First-principles data

bare α-Al2O3(1-102), surface Al atom (bonded to 5 O, and to F of the adsorbate; level with the adsorbate-free surface's top heavy atom) beside reacted HF (split into F (on Al) and H (on O)), coverage 0.82 per nm²; r²SCAN on r²SCAN+rVV10 geometries (remark: other products may be lower); Bader charge on Al in the ground state 2.52 e; Bader charge on core-ionised Al, counting the hole's positive charge 2.97 e